First-principles data

## Si diffusion along the Σ19 (116)[1-10] symmetric tilt grain boundary in bcc W
GGA-PBEsol results
remark: the same calculation in r2SCAN missed its lab check
relative energy of substitutional Si, referenced to the most stable Si state there: 0.00 eV
energy of substitutional Si paired with an W-site vacancy, relative to the lowest-energy Si state there: 0.92 eV
interstitial or interstitialcy Si defect energy, with the most stable Si state there as zero: 0.37 eV

## Si diffusion in the Ru bulk
GGA-PBEsol results
remark: the same calculation in r2SCAN missed its lab check
relative energy of substitutional Si, referenced to the most stable Si state there: 0.00 eV
energy of substitutional Si paired with an Ru-site vacancy, relative to the lowest-energy Si state there: 2.74 eV

## Si diffusion along the Σ11 (113)[1-10] symmetric tilt grain boundary in fcc Rh
RPBE results
remark: the same calculation in r2SCAN missed its lab check
relative energy of substitutional Si, referenced to the most stable Si state there: 0.00 eV
energy of substitutional Si paired with an Rh-site vacancy, relative to the lowest-energy Si state there: 1.29 eV
interstitial or interstitialcy Si defect energy, with the most stable Si state there as zero: 0.84 eV

## grain boundary diffusion of Si along the Σ5 (210)[001] symmetric tilt grain boundary in fcc Al
GGA-PBEsol results
remark: the same calculation in r2SCAN missed its lab check
relative energy of substitutional Si, referenced to the most stable Si state there: 0.03 eV
energy of substitutional Si paired with an Al-site vacancy, relative to the lowest-energy Si state there: 0.45 eV
interstitial or interstitialcy Si defect energy, with the most stable Si state there as zero: 0.00 eV